Na6BiS2 (space group P-3m1), (0001)-oriented surface by r2SCAN+rVV10 => vacuum work function 2.4 eV
TaIr4Ge (space group C222), (010) surface by DFT (r2SCAN) => vacuum work function 4.7 eV
Sc4ZrN4 (space group C2/m), (1 0 1)-oriented surface by DFT (r2SCAN) => vacuum work function 2.3 eV
Ta2CdC (space group R-3m), (0001)-oriented surface by DFT-PBEsol => vacuum work function 4.5 eV
KW19N30 (space group Amm2), (1 0 0)-oriented surface by DFT (r2SCAN) => vacuum work function 2.2 eV
TaV3Ru6 (space group P2_1/m), (3 1 -1)-oriented surface by DFT (r2SCAN) => vacuum work function 4.8 eV
ScGa2 (space group Imma), (1 0 3)-oriented surface by DFT (r2SCAN) => vacuum work function 4.2 eV
MnFeSi2 (space group P2_1), (2 0 1)-oriented surface by DFT (r2SCAN) => vacuum work function 4.7 eV
NaTe2 (space group I4/mcm), (1 0 1)-oriented surface by DFT (r2SCAN) => vacuum work function 4.3 eV
TiAl2Si (space group Pmma), (1 1 2)-oriented surface by DFT (r2SCAN) => vacuum work function 4.2 eV
HfAsN (space group Cmcm), (0 6 1)-oriented surface by DFT (r2SCAN) => vacuum work function 5.1 eV
Ca2LaRu2O7 (space group Cmc21), (100) surface by r2SCAN+rVV10 => vacuum work function 2.7 eV
Ni2Si (space group Pnma), (101) surface, no spin by DFT (r2SCAN) => vacuum work function 5.0 eV [experimental value: Ni2Si (Pnma): work function = 4.94 eV]
hafnium nitride (space group P6_3/mmc), (10-10)-oriented surface by DFT (r2SCAN) => vacuum work function 3.3 eV [experimental value: HfN (Fm-3m): work function = 3.7 eV]
Li2MgNi2 (space group R-3m), (10-11)-oriented surface, without spin polarization by DFT-PBEsol => vacuum work function 2.8 eV
Ti3Si2N6 (space group R-3m), (0001) surface by DFT (r2SCAN) => vacuum work function 5.1 eV